DFT results

We ran r²SCAN+rVV10 on rev-vdW-DF2 geometries on an ordered monolayer of the thiol C12H10S (R-SH → RS* + H*, R = biphenyl-4-yl, H* on a surface anion) on clean (10-10) facet of GaN (areal density 2.43 nm⁻², 2-molecule supercell) (remark: not checked against measurements) and found that its average reaction energy per adsorbate (uncoated surface and gas as reference, negative = favourable) is -3.74 eV.
We ran r²SCAN+rVV10 on rev-vdW-DF2 geometries on an ordered monolayer of the carboxylic acid C11H5F17O2 (R-COOH → RCOO* + ½ H2, R = 1H,1H,2H,2H-perfluorodecyl) on clean gold (111) surface (areal density 2.29 nm⁻², 1-molecule supercell) (remark: not checked against measurements; without the herringbone reconstruction) and found that its average reaction energy per adsorbate (uncoated surface and gas as reference, negative = favourable) is -0.59 eV and its work function of the surface without the monolayer is 5.29 eV.
When an ordered monolayer of the aminosilane C10H17NSi (O-H* + R-SiMe2(NMe2) → O-SiMe2R* + HNMe2, R = phenyl) on hydroxylated α-Al2O3(1-102) with 4.1 μ1-OH and 4.1 bridging OH per nm² (areal density 2.74 nm⁻², 2-molecule supercell) is calculated with BEEF-vdW on rev-vdW-DF2 geometries (remark: not checked against measurements), the average reaction energy per adsorbate (uncoated surface and gas as reference, negative = favourable) is -0.83 eV.
We ran BEEF-vdW on rev-vdW-DF2 geometries on an ordered monolayer of the alcohol C4H10O (R-OH → RO* + ½ H2, R = butyl) on clean copper (100) surface (areal density 3.94 nm⁻², 1-molecule supercell) (remark: not checked against measurements) and found that its average reaction energy per adsorbate (uncoated surface and gas as reference, negative = favourable) is -0.30 eV and its work function of the surface without the monolayer is 4.73 eV.
We ran rev-vdW-DF2 on an ordered monolayer of the thiol C6HF5S (R-SH → RS* + ½ H2, R = pentafluorophenyl) on clean silver (111) surface (areal density 2.78 nm⁻², 1-molecule supercell) (remark: not checked against measurements; without the metal adatoms that real thiolates bind) and found that its average reaction energy per adsorbate (uncoated surface and gas as reference, negative = favourable) is -1.03 eV and its reaction energy per unit area relative to the uncoated surface and gas-phase molecules (negative = favorable) is -2.9 eV/nm².